Computed values

Au2PbP2 (Cmcm), neutral Au-on-Pb antisite, 30-atom cell, from the pure elements by DFT-PBEsol → energy of formation 0.6 eV
ordered Ga1.5Al0.5O3 (R3, rhombohedral), neutral Va_{Ga} (site 3 of 3), 40-atom cell by DFT-PBEsol → total spin magnetic moment of the cell 2.999 Bohr magnetons, maximum local spin moment 0.379 Bohr magnetons
NbYN2S (P-6m2, hexagonal) by PET-OMat-S (machine-learned potential) → enthalpy of formation -1.4 eV/atom
VTl2CS (P-6m2, hexagonal), (11-20)-oriented surface, 6.9 Å film by DFT-PBE (remark: doubtful) → N(E) within ~0.2 eV of E_F 0.466 states/eV per atom, spin polarization near the Fermi level 57.66 %